[GGA-PBEsol] β-Si3N4(0001) with surface densities of 6.0 nm⁻² for NH2 and 6.0 nm⁻² for NH, band of the scissor of NH2 bonded to Hf and Si (3 modes per cell) at the reacting site after the step N-H* + HfCl4 → N-HfCl3* + HCl, supercell cross-section 1.5 nm² (remark: not checked against measurements; the product may have lower forms): infrared intensity (per cell, field normal to the surface) = 27 km/mol
[rev-vdW-DF2] clean Si(001)-2×1, band of the scissor of GeH2 bonded to Ge (mixed with the scissor of GeH2 bonded to two Ge; one mode per cell) at the reacting site after the step Ge2H6(g) → Ge2H5* + H* (at the two atoms of one dimer (bare Ge and bare Ge)), 2.4 nm² cell (remark: not checked against measurements; the product may have lower forms): infrared intensity (per cell, field normal to the surface) = 0.0 km/mol
[r²SCAN+rVV10] otherwise H-covered Ge(110), band of the rock of AsH2 bonded to Ge (mixed with the wag of AsH2 bonded to Ge; one mode per cell) at the reacting site after the step AsH3(g) → AsH2* + H* (at two bonded surface atoms (bare Ge and bare Ge)), 1.4 nm² cell (remark: not checked against measurements; the product may have lower forms): infrared intensity (per cell, field normal to the surface) = 0.0 km/mol
[GGA-PBEsol] a-InGaZnO4 (6.9 OH/nm²), band of the bend of CH bonded to two C and O (mixed with the umbrella of CH3 bonded to C; 2 modes per cell) at the reacting site after the step O-AlMe(OiPr)* + H2O → O-Al(OH)(OiPr)* + CH4 (earlier: AlMe2(OiPr) monomer binds at O-H and loses Me as CH4), supercell cross-section 1.2 nm² (remark: not checked against measurements; one small patch, and a learned potential made the glass; the product may have lower forms): infrared intensity (per cell, field normal to the surface) = 0.5 km/mol
[GGA-PBEsol] α-Al2O3(0001) (hydroxylated, bridging OH: 15.3 nm⁻²), band of the bend of CH bonded to two C and Ru (the 4th highest in wavenumber of 5 such; 2 modes per cell) at the reacting site after the step O-H* + RuCp2 → O-Ru(C5H5)* + CpH, supercell cross-section 1.4 nm² (remark: not checked against measurements; the product may have lower forms; rough, from few k-points): infrared intensity (per cell, summed over both in-plane directions) = 100 km/mol
[GGA-PBEsol] clean monoclinic HfO2(-111) surface, band of the rock of CH3 bonded to N (mixed with the antisymmetric N-C stretch of CH3 bonded to N; the lower in wavenumber of 2 such; 3 modes per cell) at the reacting site after the step SiMe3(NMe2) → SiMe3* + NMe2*, supercell cross-section 1.3 nm² (remark: not checked against measurements; the product may have lower forms; rough, from few k-points): infrared intensity (per cell, summed over both in-plane directions) = 79 km/mol
[GGA-PBEsol] SiO2(101) (α-cristobalite, 4.9 single silanols/nm²), band of the Si-O stretch of O bonded to Hf and Si (mixed with the Hf-O stretch of O bonded to Hf and Si; motion of the slab's own bonds; one mode per cell) at the reacting site after the step O-Hf(C5H5)(OH)2* + H2O → O-Hf(OH)3* + CpH (earlier: HfCp(NMe2)3 binds at O-H and loses NMe2 as HNMe2, then H2O replaces the grafted group's NMe2 with OH, releasing HNMe2 (twice)), supercell cross-section 1.6 nm² (remark: not checked against measurements; the product may have lower forms; rough, from few k-points): infrared intensity (per cell, summed over both in-plane directions) = 430 km/mol
[r²SCAN+rVV10] GaAs(110) passivated with one OH group on every outermost Ga and one H atom on every outermost As, band of the Ga-O stretch of O bonded to Ga and Mo (mixed with the skeletal bend at Mo bonded to Cl and three O; one mode per cell) at the reacting site after the step O-H* + MoO2Cl2 → O-MoO2Cl* + HCl, supercell cross-section 1.4 nm² (remark: not checked against measurements; the product may have lower forms): infrared intensity (per cell, field normal to the surface) = 1.3 km/mol
[GGA-PBEsol] bare Cu(111), band of the bend of CH bonded to two C (mixed with the bend of CH bonded to two C and Ru; bend of CH bonded to two C and Cu; one mode per cell) at the reacting site after the step RuCp2 → Ru(C5H5)* + C5H5*, 0.9 nm² cell (remark: not checked against measurements; the product may have lower forms): infrared intensity (per cell, field normal to the surface) = 0.3 km/mol
[r²SCAN+rVV10] clean Ru(0001) surface, band of the bend of CH bonded to two C, Pt and Ru (the 7th highest in wavenumber of 8 such; 2 modes per cell) at the reacting site after the step Pt(MeCp)Me3 → C9H15Pt* + H* (Pt(MeCp)Me3 dissociates at a C-H bond of the ring's methyl), supercell cross-section 1.0 nm² (remark: not checked against measurements; the product may have lower forms): infrared intensity (per cell, field normal to the surface) = 3.0 km/mol
[rev-vdW-DF2] Si0.5Ge0.5(100)-(2×1), with one H on each dimer atom, band of the symmetric C-H stretch of CH2 bonded to C and N (one mode per cell) at the reacting site after the step Si-H* + Hf(NEtMe)4 → Si-Hf(NEtMe)3* + HNEtMe, 1.2 nm² cell (remark: not checked against measurements; one random arrangement of the alloy; the product may have lower forms): infrared intensity (per cell, field normal to the surface) = 19 km/mol